Calculated properties

DD-RSH-CAM predicts that Pd at an interstitial site in HfSiO4 (hafnium(IV) silicate) (space group #141) (remark: a lower state may be missing; this method missed its lab check on levels) has a FWHM at 300 K of the luminescence from hole capture by a centre of charge 0 of 0.77 eV.